DFT results

Crystal  System  Functional  Remark  ΔE_seg for the most stable segregation site, bulk Ru substitutional reference (negative = attractive) [eV]
Ge at the (11-22)[1-100] symmetric tilt grain boundary of hcp Ru  A = 0.95 nm² per solute  RPBE  the same calculation in r2SCAN missed its lab check  -0.34